First-principles data

| Crystal | Symmetry | Case | Functional | Remark | Result |
|---|---|---|---|---|---|
| rhombohedral SrTl₂Se₂O₈ | R-3m, no. 166 | - | HISS+SOC | - | calculated smallest direct gap 5.904 eV; GH 4.23 GPa; Hill-averaged Young's modulus 11.98 GPa; elastic modulus C11 38.16 GPa; elastic modulus C12 34.89 GPa; elastic modulus C13 11.68 GPa |
| rhombohedral MgCN₂ | R-3m, no. 166 | - | evGW0@r2SCAN | - | calculated smallest direct gap 6.969 eV |
| monoclinic ordered Cd₀.₅Hg₀.₅S₀.₇₅Se₀.₂₅ | Pm, no. 6 | -2.25% biaxial strain in (010), no Poisson relaxation | PBEsol0 | - | calculated smallest direct gap 1.576 eV |
| triclinic C₁₂H₄F₄Cl₂O₂ | P-1, no. 2 | under 4 GPa | HSE06+D3(BJ) | - | calculated smallest direct gap 2.164 eV |
| CsRbCaFeH6 | P3m1 | - | N12-SX | - | calculated smallest direct gap 2.275 eV |
| tetragonal ordered Ge₀.₅Si₂Sn₀.₅C₂ | I-4, no. 82 | - | hybrid DFT (HSE06) | - | calculated smallest direct gap 1.901 eV |
| rhombohedral In₂Al₅As₆Sb | R3m, no. 160 | under uniaxial strain of -0.75% in the [1-100] direction | DFT (r2SCAN) | doubtful: the gap is so narrow that the bands may be crossed or inverted | calculated smallest direct gap 0.082 eV |
| monoclinic Ga₃Al₃Sb₂PAs₃ | Cm, no. 8 | under uniaxial strain of +1.5% in the [100] direction | evGW0@PBEsol | - | calculated smallest direct gap 1.671 eV |
| monoclinic C₂H₄N₂O₂ | P2₁/c, no. 14 | - | MS1 | - | calculated smallest direct gap 3.996 eV |
| tetragonal ordered Hg₀.₂Cd₀.₈S | I-4, no. 82 | - | rMGGAC | - | calculated smallest direct gap 1.787 eV |
| orthorhombic BaSr₃O₃ (barium strontium oxide) | Imm2, no. 44 | -1% biaxial strain parallel to (001) | hybrid DFT (HSE06) | - | calculated smallest direct gap 0.693 eV |
| monoclinic Zn₃Mg₃Se₂Te₄ | Cm, no. 8 | - | hybrid DFT (HSE06) | - | calculated smallest direct gap 2.349 eV |